First-principles data

[ωB97X-D3(BJ)] gas-phase protonolysis TS for Rh(CH2CHCH2)(CO)2 + HI → RhI(CO)2 + CH3CHCH2, spin multiplicity 1, reaction step 2/2: d(Rh–C) for the bond broken by the reaction = 2.10 Å, Mayer bond order of the Rh–C bond broken in the reaction = 1.75, d(H–I) for the bond broken by the reaction = 2.95 Å, Mayer bond order of the H–I bond broken in the reaction = 0.06, distance between the Rh and I atoms that become bonded in the reaction = 2.67 Å, Rh–I Mayer BO (bond made in the reaction) = 0.84
[ωB97X-D3(BJ)] reactant complex (RC) for the ligand-exchange reaction Rh(CH2CHCH2)3 + AlI3 → Rh(CH2CHCH2)2I + Al(CH2CHCH2)I2 in the gas phase, in the singlet electronic state: d(Rh–C) for the bond broken by the reaction = 2.16 Å, Mayer bond order of the Rh–C bond broken in the reaction = 1.30, d(Al–I) for the bond broken by the reaction = 2.50 Å, Mayer bond order of the Al–I bond broken in the reaction = 1.05, distance between the Rh and I atoms that become bonded in the reaction = 4.98 Å, Rh–I Mayer BO (bond made in the reaction) = 0.00
[ωB97X-D3(BJ)] gaseous Rh(CO)(NH3)⁻, singlet, anion of: ammine(carbonyl)rhodium: d(Rh–C) = 1.760 Å, d(Rh–N) = 2.160 Å, C-Rh-N bond angle = 180 °
[ωB97X-D3(BJ)] gaseous Rh(CO)(NO)⁻, doublet, anion of: carbonyl(nitrosyl)rhodium: d(Rh–C) = 1.815 Å, d(Rh–N) = 1.844 Å, C-Rh-N bond angle = 132 °
[ωB97X-D3(BJ)] product complex of the gas-phase ligand exchange Rh(CH2CHCH2)3 + SiH3N(CH3)2 → Rh(CH2CHCH2)2(N(CH3)2) + SiH3CH2CHCH2, in the singlet electronic state: d(Rh–C) for the bond broken by the reaction = 2.31 Å, Mayer bond order of the Rh–C bond broken in the reaction = 0.88, d(Si–N) for the bond broken by the reaction = 2.25 Å, Mayer bond order of the Si–N bond broken in the reaction = 0.37, distance between the Rh and N atoms that become bonded in the reaction = 2.18 Å, Rh–N Mayer BO (bond made in the reaction) = 0.40
[ωB97X-D3(BJ)] gas-phase protonolysis TS for Rh(CH2CHCH2)(CO)2 + HCl → RhCl(CO)2 + CH3CHCH2, singlet PES: r_Rh–C (breaking bond) = 2.10 Å, Mayer bond order of the breaking Rh–C bond = 1.60, r_H–Cl (breaking bond) = 1.68 Å, Mayer bond order of the breaking H–Cl bond = 0.40, bond-forming Rh···Cl distance = 2.64 Å, forming-bond Rh-Cl Mayer BO = 0.41
[ωB97X-D3(BJ)] exchange reaction RhCl(CO)2(g) + Zn(C2H5)2(g) → Rh(C2H5)(CO)2(g) + Zn(C2H5)Cl(g): length of the newly formed Rh–C bond in the first product = 2.05 Å, Mayer bond order (MBO) of the newly formed Rh–C bond in the first product = 0.75, Hirshfeld charge q(Rh) in the first product = 0.14 e, length of the new zinc–chlorine bond in the second reaction product = 2.11 Å, MBO of the newly formed Zn–Cl bond in product 2 = 1.02, Zn Hirshfeld charge (product 2) = 0.50 e
[ωB97X-D3(BJ)] intermediate of the gas-phase silylation RhCp(CO)2 + SiH4 → Rh(SiH3)(CO)2 + CpH, singlet, Rh–C not yet broken, Rh–Si already formed, no other reacting bond present: d(Rh–C) for the bond broken by the reaction = 2.18 Å, Mayer bond order of the Rh–C bond broken in the reaction = 1.12, d(H–Si) for the bond broken by the reaction = 2.35 Å, Mayer bond order of the H–Si bond broken in the reaction = 0.10, distance between the Rh and Si atoms that become bonded in the reaction = 2.30 Å, Rh–Si Mayer BO (bond made in the reaction) = 0.92
[ωB97X-D3(BJ)] gas-phase ligand exchange Rh(acac)(cod) + Zn(C2H5)2 → Rh(C2H5)(cod) + Zn(C2H5)(acac), acac: acetylacetonate, cod: 1,5-cyclooctadiene: length of the newly formed Rh–C bond in the first product = 2.03 Å, Mayer bond order (MBO) of the newly formed Rh–C bond in the first product = 0.84, Hirshfeld charge q(Rh) in the first product = 0.25 e, length of the new zinc–oxygen bond in the second reaction product = 1.95 Å, MBO of the newly formed Zn–O bond in product 2 = 1.01, Zn Hirshfeld charge (product 2) = 0.51 e
[ωB97X-D3(BJ)] gas-phase ligand exchange RhCp(CO)2 + AlH3 → RhH(CO)2 + AlH2Cp: internuclear separation of the reacting Rh–C bond in the first reactant = 2.23 Å, Mayer bond order of the first reactant's reacting rhodium–carbon bond = 1.68, Hirshfeld charge of Rh in the first reactant = 0.21 e, r(Al-H) for the reacting bond of reactant 2 = 1.59 Å, MBO of the reacting Al–H bond in reactant 2 = 0.95, aluminum partial charge in reactant 2 (Hirshfeld scheme) = 0.49 e
[ωB97X-D3(BJ)] reactant complex (RC) for the abstraction RhCl3(g) + CH3(g) → RhCl2(g) + CH3Cl(g), 2S+1 = 2: Rh–C bond length (additional bond between the reactants) = 1.99 Å, Mayer bond order of the additional Rh–C bond between the two reactants = 1.04, net charge of the first reactant fragment from Hirshfeld population analysis = -0.04 e, fragment spin population of reactant 1 = 1.02
[ωB97X-D3(BJ)] gaseous Rh(CO)2(NO)⁻, doublet, anion of: dicarbonyl(nitrosyl)rhodium: Rh(center)–C(ligand) distance = 1.868 Å, d(Rh–N) = 1.859 Å, θ(C–Rh–C) = 97 °, C-Rh-N bond angle = 131 °
[ωB97X-D3(BJ)] the gas-phase ligand exchange Rh(C2H4)2Cp + Al(CH3)3 → Rh(C2H4)2(CH3) + Al(CH3)2Cp: length of the newly formed Rh–C bond in the first product = 1.97 Å, Mayer bond order (MBO) of the newly formed Rh–C bond in the first product = 1.10, Hirshfeld charge q(Rh) in the first product = 0.35 e, length of the new aluminum–carbon bond in the second reaction product = 2.26 Å, MBO of the newly formed Al–C bond in product 2 = 1.88, Al Hirshfeld charge (product 2) = 0.50 e
[ωB97X-D3(BJ)] gaseous Rh(CO)3⁻, singlet, anion of: tricarbonylrhodium: Rh(center)–C(ligand) distance = 1.893 Å, θ(C–Rh–C) = 120 °
[ωB97X-D3(BJ)] the product complex of the gas-phase protolysis Rh(CH2CHCH2)(CO)2 + HI → RhI(CO)2 + CH3CHCH2, singlet: d(Rh–C) for the bond broken by the reaction = 2.29 Å, Mayer bond order of the Rh–C bond broken in the reaction = 0.83, d(H–I) for the bond broken by the reaction = 4.78 Å, Mayer bond order of the H–I bond broken in the reaction = 0.00, distance between the Rh and I atoms that become bonded in the reaction = 2.61 Å, Rh–I Mayer BO (bond made in the reaction) = 0.77
[ωB97X-D3(BJ)] gas-phase ligand exchange Rh(MeCp)(chd) + AlH3 → RhH(chd) + AlH2(MeCp), chd: 1,3-cyclohexadiene: internuclear separation of the reacting Rh–C bond in the first reactant = 2.20 Å, Mayer bond order of the first reactant's reacting rhodium–carbon bond = 1.85, Hirshfeld charge of Rh in the first reactant = 0.33 e, r(Al-H) for the reacting bond of reactant 2 = 1.59 Å, MBO of the reacting Al–H bond in reactant 2 = 0.95, aluminum partial charge in reactant 2 (Hirshfeld scheme) = 0.49 e